Computed values

VWN₂ (space group #25) (+2.4% biaxial strain in the (001) plane) was studied in SevenNet-l3i5 (machine-learned potential), where its energy relative to the unstrained cell equals 19.86 meV/atom and its mean in-plane stress, positive in tension equals 13.05 GPa.